Simulation summary

We ran r²SCAN on YbCN2 [Pnma] and found that its distance between the nearest carbon and nitrogen atoms is 1.23 Å and its distance between the nearest ytterbium and nitrogen atoms is 2.42 Å.